Sr2AlSi [Amm2, orthorhombic] / DFT-r2SCAN / color coordinate L* 69 / colour parameter a* 9 / CIELAB yellow-blue coordinate b* -2 / CIELAB chroma C* 9
K5CrO4F2 [Amm2, orthorhombic] / r2SCAN+U / μ_0M 0.052 T
Y2InCl7 [Pnma, orthorhombic] / r2SCAN+rVV10 / EFG V_zz (In) 2.08 ×10²¹ V/m² / asymmetry parameter η of the In EFG tensor 0.32 / magnitude of e²qQ/h at the In site 38.9 MHz / highest NQR transition frequency for In 6.43 MHz
Rb3Ca2Br2Cl5 [I4/mmm, tetragonal] / r2SCAN+rVV10 shifted to the HSE06 gap / zero-frequency electronic refractive index 1.64 / optical permittivity ε_opt 2.68 / refractive index at a wavelength of 589 nm 1.66 / static electronic birefringence 0.010 / Δn(589 nm) 0.011 / V-number 42
BaCaNi [P2_1/m, monoclinic] / r2SCAN+rVV10 / calculated band gap 0.00 eV
Au2ZnGa [P4/mmm, tetragonal] / DFT-r2SCAN / average Au Bader charge -0.59 e / average Zn Bader charge 0.62 e / average Ga Bader charge 0.55 e
InSn2Bi [P4/mmm, tetragonal] / r2SCAN+rVV10 / DOS at E_F with SOC 0.50 per eV per atom
Nb3V [Fm-3m] / DFT-r2SCAN / color coordinate L* 81 / colour parameter a* 0.00 / CIELAB yellow-blue coordinate b* 1 / CIELAB chroma C* 1
Pd15AgBi4 [P4/mmm] / DFT-r2SCAN / volume per atom 16.9 Å³/atom
Sc6CoRh5 [Cmmm] / DFT-r2SCAN / average Sc Bader charge 1.55 e / average Co Bader charge -1.11 e / average Rh Bader charge -1.64 e
Ta4Ru2N [Fd-3m, cubic] / DFT-r2SCAN / magnitude of e²qQ/h at the N site 0.193 MHz / highest NQR transition frequency for N 0.144 MHz
NiRh2B [Pnma, orthorhombic] / DFT-r2SCAN / N_3d(E_F) of Ni in states/(eV·Ni atom) 0.99 / N_4d(E_F) of Rh in states/(eV·Rh atom) 0.63 / N_2p(E_F) of B in states/(eV·B atom) 0.10